When the gas-phase reaction Si(nPr)(OMe)3 + NH3 → Si(NH2)(OMe)3 + C3H8 is calculated with transition-state theory on ωB97M(2)//PBE0-D3(BJ) (remark: not checked against measurements; the barrier from the reactants' complex may be much higher), the log10 of the rate per molecule in s⁻¹ under 100 Pa of the co-reactant (200 °C) is -23.1, the log10 of the rate per molecule in s⁻¹ under 100 Pa of the co-reactant (300 °C) is -18.8 and the log10 of the rate per molecule in s⁻¹ under 100 Pa of the co-reactant (400 °C) is -15.7.
We ran PBE0-D3(BJ)//ωB97X-D3(BJ) on the gas-phase ion-pair formation e⁻ + GeHFCl2 → GeHCl2⁺ + F⁻ + e⁻ (remark: not checked against measurements) and found that its thermochemical threshold energy at 0 K is 10.09 eV.
When one Kr atom in amorphous Si3N4 (at one cell's lowest site, centred 2.68 Å from the nearest atom of the undisturbed glass, closest contact Kr to Si 2.77 Å) is calculated with PBE0-D3(BJ) on r²SCAN+rVV10 geometries (remark: not checked against measurements; a learned potential made the glass), the solution energy (from the free gas, negative if bound) is 1.40 eV.
When one H2O molecule in phosphosilicate glass with one P to eight Si (modelled as Si32P4O74) (at one cell's bottleneck, in a ring of 7 Si, 2 P and 9 O atoms, centred 2.13 Å from the nearest atom of the undisturbed glass, closest contact H to O 1.72 Å) is calculated with r²SCAN on r²SCAN+rVV10 geometries (remark: not checked against measurements; the glass is a bond-switching model), the barrier to permeation (highest point of the easiest path through the glass, relative to the free gas) is 0.16 eV and the barrier to diffusion (highest point of the easiest path through the glass, relative to the lowest site) is 0.57 eV.
When an O atom (bonded to 1 In and 2 Ga; 3.75 Å from the defect) at an O vacancy (charge +2; the missing O was bonded to 1 Ga and 2 Zn; nearest metals Ga at 2.0 Å, Zn at 2.1 Å, Zn at 2.7 Å, Ga at 3.1 Å and Ga at 3.1 Å) in a-InGaZnO₄ (cooling rate 3 K/ps) is calculated with r2SCAN meta-GGA (remark: such values missed their lab check; a learned potential made the glass; the structure isn't a minimum in HSE06; includes a lasting rearrangement of the glass), the quadrupole coupling C_Q of ¹⁷O is 4.24 MHz and the field-gradient asymmetry η is 0.84.
We ran HSE06 hybrid DFT on O in an interstitial position in FeSi-type RuSi and found that its distance from the O atom to its nearest neighbour, Si (charge 0) is 1.71 Å.
When the aqueous cleavage of the Si-Si bond of SiH-Si under the dimer of a nine-atom cage cut from Si(100) and capped with H (a cluster model of silicon) by HF (3 further explicit waters, etchant at 1 mol/L, direct path with no adduct) is calculated with B3LYP-D4/C-PCM (remark: this method missed its lab check; rough, as its top isn't a saddle), the Gibbs energy rise at 25 °C (between the two points that set ωB97M-V's barrier) is 133.1 kJ/mol.
When an unsupported 6-cation-layer (100) slab cleaved from ferroelectric o-HfO₂ (Pca21) (polar axis c, with 1 × (3 O replaced by 2 N) on each face per 25 Å² cell) is calculated with HSE06 on r²SCAN+rVV10 geometries (remark: not checked against measurements), the surface energy (mean of both faces, relative to the crystal and free NH3 and H2O at 0 K) is 5.13 J/m², the energy relative to the bulk monoclinic (P21/c) phase and free NH3 and H2O at 0 K is 1420.2 meV per cation, the energy of the crystal that it was cut from relative to the bulk monoclinic (P21/c) phase is 72.4 meV per cation, the energy change from the bare film (per 3 O replaced by 2 N, taking up NH3 and giving off H2O, negative if favorable) is 5.682 eV, the magnitude of the difference between its faces' vacuum levels is 0.01 eV and the change in ionisation energy from the bare film (from the bulk band edge, mean of both faces) is -0.19 eV.
We ran rev-vdW-DF2 on an ordered monolayer of the thiol C11H24OS (R-SH → RS* + H*, R = 11-hydroxyundecyl, H* on a surface anion) on clean α-Al₂O₃(0001) surface (remark: this kind of calculation missed its lab check) and found that its packing density with the lowest energy per molecule (out of 2.56, 3.41 and 5.11) is 3.41 molecules/nm².
When the reaction GaCl3(g) → GaCl2* + Cl* (dissociative adsorption; GaCl2 goes to the Ga atom and Cl to the N atom) at two bonded surface atoms (bare Ga and bare N) on clean GaN(112̄0) surface (1.14 nm² cell) is calculated with RPBE//r²SCAN+rVV10 (remark: r2SCAN+rVV10 missed its lab check on barriers; a lower path may exist; its electronic state is in doubt), the activation barrier (from the adsorbed state) is 3.19 eV and the transition-state energy (relative to the separated reactants) is 1.62 eV.
When the transition state of the gas-phase reaction C6H5NH2 + Si(O)(OSiH3)2 → Si(OH)(OSiH3)2(NHC6H5) (singlet path; second reactant: a molecular model of a silanone, which is an Si=O; surface modeled: silica) is calculated with ωB97X-D3(BJ), the magnitude of the imaginary frequency is 1441 cm-1 and the total Hirshfeld charge on the first reactant's atoms is 0.26 e.
We ran r2SCAN meta-GGA on a Ga atom (with a share of the trapped electrons; neighbours O at 1.88, 1.92 and 1.93 Å; nearest metal Ga at 2.57 Å; 1.58 Å from the defect) at an O vacancy (charge 0; the missing O was bonded to 3 Ga; nearest metals Ga at 1.6 Å, Ga at 1.7 Å, Ga at 2.4 Å, Ga at 2.8 Å and Zn at 3.1 Å) in gallium zinc oxide (amorphous, 2 Ga per 1 Zn) (remark: a learned potential made the glass; includes a lasting rearrangement of the glass) and found that its gain of s electrons in the atom's sphere (relative to the same atom without the defect) is 0.10.